First-principles data

V_O + Cl near the interface of a-HfO₂ on a-In₂O₃, 0.6 Å from interface 1 on the amorphous In₂O₃ side by HISS (remark: one site in one model; shallow levels aren't counted) => equilibrium charge state over the entire bandgap of amorphous In₂O₃ 1 e